DFT results

a slab model of the orthorhombic Pca21 ZrO$_{2}$ (001) surface (free-standing, 6 cation layers) (polar c axis, 1 O replaced by 2 Cl apiece on each surface per 27 Å² cell, faces labeled by the as-cut polarization) was studied in one-shot HSE06 on r²SCAN+rVV10 orbitals and geometries (remark: not checked against measurements; the film left that phase as it relaxed, and what it became depends on the search; the k-mesh can miss a band edge), where its IP of the P+ surface equals 8.47 eV, its VBM depth below the vacuum level of the negative polar face equals 8.47 eV, its P+ surface electron affinity equals 4.10 eV, its E$_{ea}$ (negatively polarised face) equals 4.11 eV and its theoretical E$_{g}$ (counting any surface states) equals 4.4 eV.